Computed values

monoclinic ZrO2 in P21/c, Sr on Zr's site, charge -1, spin 1/2, about C1 symmetry, nucleus: Zr with 7 O at 2.05 to 2.25 Å, 3.14 Å from the atom with the most spin by DD-PBE0 on HSE06 geometries (remark: this charge is never the stable one; the isotropic part lacks core polarization) -> anisotropic component (A∥ − A_iso)/2 of the ⁹¹Zr hyperfine tensor 0.13 MHz
subsurface F interstitial at the Mo(321) stepped surface, most favorable subsurface site in the top 2.15 Å for the most weakly adsorbed atom at a coverage of 10.8 F atoms per nm² (6 per supercell), the rest left on the surface by rev-vdW-DF2 -> largest F-induced displacement of a host atom (all F atoms in the cell combined) 0.88 Å, total strain energy of the substrate in the simulation cell, arising from all its F atoms 3.13 eV
MgZn7Se8 in F-43m, Re on Zn's site, an ordered alloy, on the 4b site with 4 Se neighbours at a mean 2.47 Å by DFT-HSE06 (remark: spin-orbit coupling matters here, and is left out; less sure for a partly filled d or f shell; the host's gap may be too narrow) -> (2+/+) defect level above the top of the valence band 0.54 eV, (2+/+) defect level below the bottom of the conduction band 1.95 eV, (+/0) defect level above the top of the valence band 1.48 eV, (+/0) defect level below the bottom of the conduction band 1.02 eV
(101) surface of α-cristobalite SiO2 with 4.9 Q³ silanols/nm², band of the Si-O stretch of OH bonded to Hf and Si (one mode per cell) at the reacting site after the step O-HfI3* + H2O → O-HfI2(OH)* + HI (earlier: HfI4 binds at O-H and loses I as HI), in-plane cell area of 1.6 nm² by DFT-PBEsol (remark: not checked against measurements; the product may have lower forms; less sure, as it couples to atoms that were held; rough, from few k-points) -> total in-plane IR intensity per cell (both components added) 330 km/mol
elementary step RhF6* → RhF5* + F* on the H-precovered (12.6 per nm²) Si-terminated RhSi(011) surface of MnP type, axes b < a < c, in-plane cell area 1.58 nm² by rev-vdW-DF2 (remark: this method missed its lab check on clean surfaces' barriers; any barrier to entering the layer is left out) -> Ea,app (from the gas-phase reactant) -5.15 eV
rhombohedral lanthanum aluminum oxide, defect pair of fluorine replacing oxygen and a missing lanthanum atom, charge -2, atom: O with 2 Al at 1.86 to 1.87 Å and 3 La at 2.53 to 2.66 Å, 2.7 Å from the defect by DFT-r2SCAN -> ground-state partial charge on oxygen from Bader analysis -1.55 e, Δq_Bader(O) relative to the pristine bulk 0.00 e
reaction Ru(C6H6)(chd)(g) + 31/3 O3(g) → Ru(s) + 12 CO2(g) + 7 H2O(g), chd: 1,3-cyclohexadiene by ωB97M-V with measured sublimation enthalpies (remark: this method missed its lab check) -> reaction enthalpy at 298 K -87.66 eV
wurtzite gallium(III) nitride, defect pair of a missing gallium atom and interstitial fluorine, overall spin moment 0 μB when the defect charge is -2, 1 μB when it is -3 by DD-r2SCAN (remark: a lower electronic state was found; one charge is never the lowest (negative U); one vibration describes it poorly; such barriers missed their lab check, and real ones can be far lower) -> electron capture barrier Eb (classical, CCD, initial charge state q = -2) 0.78 eV